r²SCANh run on Li3CuO3 (P42/mnm) finished: average volume per atom = 9.5 A^3/atom
DFT (PBE) run on Ti2Rh (I4/mmm) finished: average volume per atom = 15.4 A^3/atom